DFT results

compound; case; method; remark; result
amorphous HfO2 with 6.7 OH per nm², carrying the product of O-H* + Ru(PhEt)(Et-chd) → O-Ru(PhEt)(Et-chd·H)*; reaction Ru(PhEt)(Et-chd·H)* + H2 → RuH(PhEt)* + Et-chd·H2, 1.19 nm² cell; r2SCAN+rVV10; "one patch of a glass that a learned potential made; the precursor's own reaction is doubtful"; d(Ru–H) of the new bond in the product 1.54 Å
Cu(111) (clean surface); "reaction [C6H6N]* + Si(NCO)4 → NCO* + [C6H6N]Si(NCO)3 at a full inhibitor layer of aniline (bound by aniline → C6H6N* + ½ H2; 5.4 per nm²), less one molecule per cell,, surface cell area 1.48 nm²"; r2SCAN+rVV10; "an inhibitor lifts off the surface, over an unknown barrier; an unconfirmed saddle; its electronic state is in doubt"; "shorter of the two Si-N distances involved in the reaction at the transition state 1.70 Å; longer forming-or-breaking Si-N distance at the TS 2.66 Å; TS bond length of the reacting N–Cu pair 5.23 Å"
clean (100) surface of TiN; "reaction [C11H19O2]* + Mo(CO)6 → [C11H19O2]Mo(CO)5* + CO at a full inhibitor layer of 2,2,6,6-tetramethyl-3,5-heptanedione (enol) (bound by Hthd → C11H19O2* + ½ H2; 1.7 per nm²), A = 1.78 nm², P = 10 Pa"; transition-state theory on rev-vdW-DF2//r2SCAN+rVV10; "not checked against measurements; from a constrained structure, not a true saddle; its electronic state is in doubt; with estimated vibrations"; decadic logarithm of the rate coefficient in s⁻¹ for reaction out of the adsorbed state at 250 °C -13.5
methylated amorphous SiO2 (a model of SiOCH), with 2.8 Si-CH3 and 1.4 OH per nm², carrying the product of O-H* + Mo(C6H6)2 → O-Mo(C6H6)(C6H6·H)*; reaction Mo(C6H6)(C6H6·H)* + H2 → Mo(C6H6·H)(H2)* + C6H6 (with the co-reactant's H-H bond parted), surface cell area 1.45 nm²; ωB97M-V//r2SCAN+rVV10; "not checked against measurements; a lower path may exist; one patch of a glass that a learned potential made; the slab may have a lower form"; "energy barrier with respect to the adsorbed state 0.92 eV; apparent barrier (transition state vs. separated reactants) 0.84 eV"
Ru(0001) (clean surface); "tricarbonyl(trimethylenemethane)ruthenium adsorbed on a full inhibitor layer of butyltrihydroxysilane (bound by Si(nBu)(OH)3 → SiC4H11O3* + ½ H2; 5.1 per nm²), less one molecule per cell,, A = 1.57 nm², P = 10 Pa"; transition-state theory on rev-vdW-DF2//r2SCAN+rVV10; "not checked against measurements; the reference layer relaxed to a lower form; with estimated vibrations"; lg θeq for molecular adsorption at 250 °C, with no reactions considered -10.1
W(110) (clean surface); "bis(tert-butylimido)bis(dimethylamido)molybdenum adsorbed on a full inhibitor layer of aniline (bound by aniline → C6H6N* + ½ H2; 2.7 per nm²), less one molecule per cell,, surface cell area 1.48 nm²"; transition-state theory on r2SCAN+rVV10; "not checked against measurements; with estimated vibrations"; "Arrhenius E_des for intact molecular desorption at 250 °C 1.14 eV; log10 of the pre-exponential for desorption of the adsorbed molecule without reaction, in s⁻¹, at 250 °C 19.7; log10 of the molecular desorption rate constant in s⁻¹ at 150 °C 6.2; log10 of the molecular desorption rate constant in s⁻¹ at 250 °C 8.8; log10 of the molecular desorption rate constant in s⁻¹ at 350 °C 10.5"
bare Co(0001); "reaction Ru(EtCp)2 → C14H17Ru* + H* (by C-H scission; Ru(EtCp)2 = bis(ethylcyclopentadienyl)ruthenium) at a full inhibitor layer of acetic acid (bound by AcOH → C2H3O2* + ½ H2; 6.8 per nm²), less one molecule per cell,, 1.47 nm² cell, gas at 10 Pa"; transition-state theory on rev-vdW-DF2//r2SCAN+rVV10; "not checked against measurements; with estimated vibrations"; "Arrhenius activation energy of the surface reaction starting from the adsorbed state at 250 °C 1.15 eV; decadic logarithm of the rate coefficient in s⁻¹ for reaction out of the adsorbed state at 250 °C 2.0"